First-principles data

Within r2SCAN+rVV10 with HSE06 band edges, AlP (110) on a RuS₂ (100) substrate is found to have a VBO (AlP relative to RuS₂) of 0.169 eV and a CBO (AlP relative to RuS₂) of 0.686 eV.